When Rh2Co4Ni (Imm2) (-1.6% equibiaxial strain in (100)) is calculated with PBE, the calculated band gap is 0.0 eV. We ran HSE06 on In4ScAlN6 (P3m1) and found that its calculated band gap is 1.7 eV. We ran PBEsol on CsScBr2Cl (P4/mmm) (+2.25% equibiaxial strain in (110)) and found that its calculated band gap is 0.0 eV. We ran r2SCAN on a two-dimensional crystal of GeSb2Se2Te2 and found that its calculated band gap is 0.5 eV. We ran HSE06@PBE on Ge3Si3N8 (P-6) and found that its calculated band gap is 4.8 eV. When beta-Si3N4 (P63/m) is calculated with LDA, the calculated band gap is 4.1 eV. Experimentally, Si3N4 (amorphous) has a band gap of 5.0 eV (approximate value). We ran PBE on TaNbO5 (P1) (P1 order with 67% unlike pairs) (remark: doubtful: the cells may differ in a second way, such as a distortion that only some of them made, so their differences needn't come from the stated change) and found that its calculated band gap is 2.3 eV. We ran PBE on Ga3ScO6 (Cm) (-1.2% biaxial strain in the (001) plane) and found that its calculated band gap is 2.5 eV. When Ni2NF (R3m) is calculated with PBE+U, the calculated band gap is 0.0 eV. We ran HSE06 on 3C-SiC and found that its calculated band gap is 2.2 eV. Experiment gives it a band gap of 2.36 eV (3C, approximate). When Ti2N2O (Cmc21) is calculated with GW (G0W0 from PBE), the calculated band gap is 3.4 eV. We ran HSE06@PBE on MgZnGe2O6 (R3) (+4.5% equibiaxial strain in (0001)) and found that its calculated band gap is 3.8 eV.